Simulation summary

crystal  space group  method  shear elastic modulus [GPa]  Young's modulus of elasticity [GPa]  Poisson's ratio ν  theoretical density [g/cm³]  bulk modulus (K) [GPa]  universal elastic anisotropy index
Ba$_{2}$FeRhO$_{6}$  #225  r²SCAN+U  88.8  225  0.27  6.82  162  0.09
YZrGa$_{6}$  #123  r2SCAN  37.5  98.4  0.31  6.88  87.0  0.05
LaY$_{2}$TaO$_{7}$  #63  r2SCAN  92.8  235  0.27  6.68  166  0.02
AgAsO$_{3}$  #148  r2SCAN  31.9  88.3  0.39  6.43  124  10